formula & symmetry & system & functional & remark & result \\
\hline
diamond-cubic Ge & Fd$\bar{3}$m & Sn substitutional neighboring a N substitutional, total magnetic moment 1 μB for q = 0 and 0 μB for q = -1 & r2SCAN & this method missed its lab check & (0/−) CTL above the VBM 0.33 eV; (0/−) CTL below the CBM 0.11 eV \\
antiparallel bilayer of MoGe2N4 midway between AbBcBbA BaAcAaB and AbBcBbA CbBaBbC stacking & - & bottom-up stacking notation, uppercase anions & r2SCAN+rVV10 & not checked against measurements & energy relative to AbBcBbA BaAcAaB stacking 41.83 meV per unit cell; van der Waals gap (distance between facing atomic planes) 2.950 Å \\
regular Si–O bond, near-interface, SiO$_{2}$ on Al$_{0.25}$Ga$_{0.75}$N polar faces & - & 1.4 Å into the amorphous SiO2 from interface 2, the N face, (000-1), of Al0.25Ga0.75N against SiO2, total charge 0, reaction: Si-O + H2 → Si-H + H-O & r2SCAN+rVV10 & one path at one site in one model; the bonds that change differ from those named; the reactants have a lower arrangement; not checked against measurements & E$_{IS}$ − E(site⁰) − E(H$_{2}$, gas) -0.08 eV \\
amorphous Ta2O5 with 4.7 OH per nm² & - & etch step *Ta + *OH + HCl(g) + H2O(g) → *Ta-Cl + H2O(g) + H2O(g) (HCl turning OH into H2O, with H2O as the proton's relay), at a site with one Ta that starts bonded to O at 1.90, O at 1.90, O at 1.90, O at 2.04, O at 2.09 and O at 2.10 Å, 1.27 nm² cell & HSE06-D3(BJ)//r2SCAN+rVV10 & not checked against measurements; one patch of a glass that a learned potential made; the surface is metastable, as it has a lower form & coadsorption energy E$_{coads}$ of both reactant molecules (negative = bound) -1.17 eV; ΔE (separated reactants → separated products) 0.68 eV; net energy change from separated reactants to separated products at the best site located -0.54 eV; ΔE$_{rxn}$ from isolated reactants to adsorbed products (before desorption) -1.11 eV \\
isolated Bi adatom at the B-type step (triangular microfacet) on Ti(0001) & - & - & RPBE & the same calculation in r2SCAN+rVV10 missed its lab check on metal adatoms & ΔE$_{ads}$ at the bottom of the step, from the free atom (negative for exothermic adsorption) -4.004 eV \\
otherwise H-covered AlN(0001) & - & reaction N2H4(g) + C2H5* → N2H3* + C2H6(g) (exchange with a surface group; the molecule's H atom bonds to the surface group's C atom, and the rest of the molecule stays on the surface) at a surface Al atom, H on three top atoms in four, a neighbouring Al bears H, 1.00 nm² cell & r2SCAN+rVV10 & the surface rearranged as it relaxed; charges from the smooth valence density & effective Bader charge at the TS geometry of the Al atom taking part in the reaction 2.40 e; effective Bader charge at the TS geometry of the C atom taking part in the reaction -0.39 e; effective Bader charge at the TS geometry of the N atom taking part in the reaction -1.09 e; effective Bader charge at the TS geometry of the H atom taking part in the reaction 0.43 e \\
Pd at the coincidence interface of Mo(110) with TiN(001) & - & substituting on the most compressed Mo site, one solute atom per 0.84 nm², matched at 12:10 surface cells, rotated by 26.2°, TiN strained by -1.9% and -4.1% & r2SCAN & not checked against measurements; an idealized interface, with no sites tried inside the TiN & ΔE$_{seg}$ (bulk Mo substitutional reference, negative = exothermic segregation) -0.46 eV \\
P_Si–H complex near the Si(001)/Si$_{4}$O$_{5}$N$_{2}$ interface & - & at a depth of 3.5 Å in the Si from interface 1 & HSE06 & one site in one model; its depth differs with its charge & total spin magnetisation in charge state 0 0.00 μ_B \\
HfO2 & Pca21 & In on Hf's site, net spin 1 μB at charge -2 and 0 μB at charge -3 & HSE06 & one charge is never the lowest (negative U); the same atoms are lower as another defect & mass-weighted lattice relaxation ΔQ between the -2 and -3 charge states 5.90 amu^½ Å; largest shift in atomic position between the relaxed -2 and -3 charge states 0.53 Å \\
4H-SiC & - & Be atom occupying a Si lattice site, 4H host, h site of the Si sublattice, -1 charge state, spin-1/2, near-Cs symmetry & DD-PBE0 on HSE06 geometries & - & total beryllium spin population 0.05 electrons; total carbon spin population 0.90 electrons; total silicon spin population 0.05 electrons \\
reaction Ni(iPr-dad)2* → Ni(CH3CH(CH3)NCHCHNC(CH3)CH3)(iPr-dad)* + H* on Al/Ni-terminated NiAl(110) precovered with 0.6 iPr-dad per nm² & - & 1.64 nm² cell, iPr-dad: 1,4-diisopropyl-1,4-diazabutadiene & r2SCAN+rVV10//rev-vdW-DF2 & the same calculation in rev-vdW-DF2 missed its lab check on clean surfaces' barriers; any barrier to entering the layer is left out & apparent activation barrier, referenced to the gas-phase reactant -0.73 eV \\
entrance-channel complex of the gas-phase Hf(NH$_{2}$)$_{3}$F + NH$_{3}$ → Hf(NH$_{2}$)$_{4}$ + HF protolysis & - & spin multiplicity 1 & ωB97X-D3(BJ) & - & entropy change from the isolated reactants at 298 K and 1 bar -134.5 J/(mol K); Hirshfeld fragment charge (first reactant) -0.25 e \\